{"formula": "ZrNb₃N₄", "sg": "P6̄m2", "case": "(112̄0) facet, film thickness 7.5 Å", "xc": "vdW-DF3-opt1", "remark": "doubtful: it includes the strain energy of another functional's geometry", "surface energy [J/m2]": 2.92}
{"formula": "Ti6ZnAs2", "sg": "P31m", "xc": "r2SCAN+SOC", "density of states within about 0.4 eV of the Fermi level [states/eV per atom]": 0.706}